Computed values

At the ωB97M-V with measured sublimation enthalpies and rev-vdW-DF2's formation energy of the solid level, the reaction Co(acac)2(g) + 2 SiH4(g) → CoSi2(s) + 2 CH3CCH(g) + 2 HCHO(g) + 2 CO(g) + 5 H2(g) (acac: acetylacetonate) (remark: this method missed its lab check) shows an enthalpy change of the reaction at 298 K of 5.62 eV. At the ωB97M(2) with measured sublimation enthalpies level, the reaction Co(tmeda)Cl2(g) + 2/7 O2(g) → Co(s) + 6/7 tmeda(g) + 2/7 HCN(g) + 4/7 CO(g) + 2 HCl(g) (tmeda: tetramethylethylenediamine) (remark: the same calculation in ωB97M-V missed its lab check) shows an enthalpy change of the reaction at 298 K of 1.36 eV. At the ωB97M(2) with measured sublimation enthalpies level, WO2Cl2(gas) + 2 NH3(gas) → W(solid) + N2(gas) + 2 HCl(gas) + 2 H2O(gas) (remark: the same calculation in ωB97M-V missed its lab check) shows an enthalpy change of the reaction at 298 K of 1.80 eV. According to CCSD(T) with measured sublimation enthalpies and rev-vdW-DF2's formation energy of the solid, the reaction Ti(C6H6)2(g) + 2 SiHCl3(g) → TiSi(s) + 2 C6H6(g) + SiCl4(g) + 2 HCl(g) has an enthalpy change of the reaction at 298 K of 0.02 eV. At the ωB97M-V with measured sublimation enthalpies level, the reaction Rh(acac)(cod)(g) → Rh(s) + 11/2 C2H2(g) + 2 CO(g) + 4 H2(g) (acac: acetylacetonate, cod: 1,5-cyclooctadiene) (remark: this method missed its lab check) shows an enthalpy change of the reaction at 298 K of 13.88 eV. According to ωB97M-V with measured sublimation enthalpies, the reaction Cu(P(CH3)3)Cp(g) + 25/2 O3(g) → Cu(s) + P(CH3)3(g) + 5 CO2(g) + 25/2 O2(g) + 5/2 H2O(g) (remark: this method missed its lab check) has an enthalpy change of the reaction at 298 K of -51.34 eV. According to CCSD(T) with measured sublimation enthalpies and rev-vdW-DF2's formation energy of the solid, Mo(CO)6(g) + 6 SiH2I2(g) → MoSi2(s) + 4 SiHI3(g) + 6 CO(g) + 4 H2(g) has an enthalpy change of the reaction at 298 K of 0.58 eV. According to CCSD(T) with measured sublimation enthalpies, the reaction MoO2(acac)2(g) + 3/4 Al(CH3)3(g) → Mo(s) + 3/4 Al(acac)(CH3)2(g) + 1/2 CH2CCHCCH(g) + 9/2 HCHO(g) (acac: acetylacetonate) has an enthalpy change of the reaction at 298 K of 5.24 eV.